r2SCAN run on FeMo in Pm-3m, cubic finished: magnetic moment = 1.07 μB per atom
rev-vdW-DF2 run on PtV2Se6 in C2/m, monoclinic, ferromagnetic (010) sheets with alternating magnetization finished: magnetic moment = 0.00 μB per atom
r²SCAN+rVV10 run on CsTiS2 in R3m, rhombohedral finished: magnetic moment = 0.25 μB per atom
HSE06 run on NaBaVF6 in P312, trigonal, -0.5% isotropic strain within the (0001) plane finished: magnetic moment = 0.22 μB per atom
r2SCAN run on K2CuC2O6 in Fdd2, orthorhombic, under 6 GPa pressure finished: magnetic moment = 0.09 μB per atom
TM run on CrFBr2 in Immm, orthorhombic, at the lattice parameters of CrFCl2 finished: magnetic moment = 0.75 μB per atom
SCAN run on MnGe2O5 in P-1, triclinic (remark: not the ground state) finished: magnetic moment = 0.62 μB per atom
HSE12s run on Fe3CoPtNi7 in Pmmm, orthorhombic, under biaxial strain of +1% in the (001) plane, other dimensions fixed finished: magnetic moment = 1.56 μB per atom